Pt3ZnPbSb in Amm2, orthorhombic; BLYP (remark: doubtful: it includes the strain energy of another functional's geometry); energy of mixing from Pt3ZnSb2 and Pt3ZnPb2 in the Cmcm structure: 3.035 meV/atom